{"formula": "reaction Ru(tmm)(CO)* → Ru(tmm)* + CO* on Ru(0001)", "case": "tmm: trimethylenemethane", "xc": "harmonic transition-state theory on rev-vdW-DF2", "remark": "this method missed its lab check on barriers", "log10 of the forward rate coefficient in s⁻¹ at 200 °C": 7.5, "log10 of the forward rate coefficient in s⁻¹ at 300 °C": 8.4, "log10 of the forward rate coefficient in s⁻¹ at 400 °C": 9.1, "log10(k_rev/s⁻¹) at 300 °C, per site at unit coverages": 10.1}
{"formula": "HCl(ads) → Cl(ads) + H(ads) on Mo(110) with 8.0 Cl atoms per nm² preadsorbed", "case": "supercell area of 1.12 nm²", "xc": "harmonic transition-state theory on rev-vdW-DF2", "remark": "this method missed its lab check on clean surfaces' barriers; the layer rearranges into a higher form than its reference, and a lower one may exist; the saddle is mainly another motion than the bond's breaking", "log10 of the forward rate coefficient in s⁻¹ at 200 °C": 7.5, "log10 of the forward rate coefficient in s⁻¹ at 300 °C": 8.2, "log10 of the forward rate coefficient in s⁻¹ at 400 °C": 8.7, "log10(k_rev/s⁻¹) at 300 °C, per site at unit coverages": -1.6}